First-principles data

Within PBE, the (010) surface of NbRuO4 (Cmmm) (t_film = 9.9 Å) (remark: doubtful: it includes the strain energy of another functional's geometry) is found to have a surface formation energy of 0.64 J/m^2.
Within PBE+D3(BJ), a sheet of TiHfN2Cl2 (Pmm2) (2 ML) is found to have an average nearest-neighbour interatomic distance of 2.204 Å, a geometric thickness (center to center of the outermost atoms) of 13.36 Å and a mean interlayer spacing ⟨d⟩ of 7.945 Å.